Calculated properties

B_Si at the (113) twin boundary in C54 TiSi2 (substituting for Si 1.2 Å from the boundary plane, one solute atom per 0.72 nm², with a the shortest axis and c the longest) was studied in r2SCAN (remark: not checked against measurements; the solute relaxes over 1 Å off that site), where its E_seg relative to a substitutional site in bulk TiSi2 (negative if bound) equals -1.70 eV.